C10H6AgNO2 (C2/c) was studied in r2SCAN + spin-orbit coupling, where its SOC-induced valence-band spin splitting equals 0.00 meV, its k-linear spin-splitting coefficient of the valence band equals 0.00 eV Å, its conduction-band spin splitting Δc equals 0.00 meV and its coefficient α of the linear-in-k spin splitting in the conduction band equals 0.00 eV Å.
Sr2Pd(OH)8 (P21/c) was studied in r2SCAN + spin-orbit coupling, where its SOC-induced valence-band spin splitting equals 0.00 meV, its k-linear spin-splitting coefficient of the valence band equals 0.00 eV Å, its conduction-band spin splitting Δc equals 0.00 meV and its coefficient α of the linear-in-k spin splitting in the conduction band equals 0.00 eV Å.